Calculated properties

Compound; Symmetry; Method; Remark; Electronic DOS in a window of about ±0.2 eV centered on the Fermi energy [states/eV per atom]
trigonal Zr₂SeTe₃; P3m1, No. 156; LDA; doubtful; 0.310